Simulation summary

r2SCAN meta-GGA gives a RhSn2 contact on AlN(000-1) an interface energy of 1.98 J/m².

r²SCAN+rVV10 with HSE06 band edges gives monoclinic Lu2WO6(001)/cubic PbSe(110) a valence offset (film less substrate) of -3.31 eV.

r²SCAN+rVV10 gives the Sb(0001)–calcite-structured CaCO3(10−14) interface (remark: this method failed a lab check: a work of adhesion's change between two substrates) a work of separation of 0.27 J/m² and a work of adhesion (at most twice the metal's surface energy) of 0.27 J/m².

r²SCAN+rVV10 with HSE06 band edges gives trigonal Si3N4(10-10)/cubic MgSe(100) a valence offset (film less substrate) of -1.76 eV and a conduction offset (film less substrate) of 1.84 eV.